DFT results

[r²SCAN+U with HSE06's shift] amorphous Si73La15Ba12 oxide (remark: a learned potential made the glass): calculated Tauc band gap = 6.577 eV, index of refraction (n) for 633 nm light = 1.629
[r²SCAN with HSE06's shift] amorphous Te0.7Ge0.14Sb0.1As0.06 (remark: a learned potential made the glass; this method failed a lab check: Tauc gap, between like materials): calculated Tauc band gap = 0.658 eV
[r²SCAN with HSE06's shift] amorphous Te0.53Ge0.28Sb0.13Se0.06 (remark: a learned potential made the glass; this method failed a lab check: Tauc gap, between like materials): calculated Tauc band gap = 0.592 eV
[r²SCAN with HSE06's shift] amorphous Se0.82Ga0.11Sb0.07: calculated Tauc band gap = 1.371 eV, index of refraction (n) for 1550 nm light = 2.785
[r²SCAN+U with HSE06's shift] amorphous Si91La9 oxide (remark: a learned potential made the glass): calculated Tauc band gap = 6.675 eV, index of refraction (n) for 633 nm light = 1.529
[r²SCAN with HSE06's shift] amorphous S0.6Sb0.22Se0.18: calculated Tauc band gap = 1.871 eV, index of refraction (n) for 1550 nm light = 2.493
[r²SCAN+U with HSE06's shift] amorphous boron lanthanum silicon oxynitride (B0.65La0.23Si0.12O1.337N0.149) (remark: a learned potential made the glass): calculated Tauc band gap = 5.405 eV, index of refraction (n) for 633 nm light = 1.728
[r²SCAN with HSE06's shift] amorphous Se0.5Te0.39In0.11: calculated Tauc band gap = 0.971 eV, index of refraction (n) for 1550 nm light = 3.500
[r²SCAN with HSE06's shift] amorphous Te0.38Sb0.34Ge0.28 (remark: a learned potential made the glass; this method failed a lab check: Tauc gap, between like materials): calculated Tauc band gap = 0.347 eV
[r²SCAN with HSE06's shift] amorphous Sb34Ga19Te47 (remark: a learned potential made the glass; this method failed a lab check: Tauc gap, between like materials): calculated Tauc band gap = 0.667 eV
[r²SCAN with HSE06's shift] amorphous S0.76Sb0.19Se0.05: calculated Tauc band gap = 2.060 eV, index of refraction (n) for 1550 nm light = 2.356
[r²SCAN with HSE06's shift] amorphous Sb55As9Se19Te17 (remark: a learned potential made the glass; this method failed a lab check: Tauc gap, between like materials): calculated Tauc band gap = 0.485 eV
[r²SCAN with HSE06's shift] amorphous Sb30As6Se64: calculated Tauc band gap = 1.533 eV, index of refraction (n) for 1550 nm light = 3.043
[r²SCAN with HSE06's shift] amorphous Te0.81Se0.14As0.05: calculated Tauc band gap = 0.714 eV
[r²SCAN+U with HSE06's shift] amorphous AlLaOx (Al:La = 95:5) (remark: a learned potential made the glass): calculated Tauc band gap = 5.801 eV, index of refraction (n) for 633 nm light = 1.694
[r²SCAN with HSE06's shift] amorphous Ge0.33S0.28Te0.22Sb0.17 (remark: a learned potential made the glass; this method failed a lab check: Tauc gap, between like materials): calculated Tauc band gap = 0.653 eV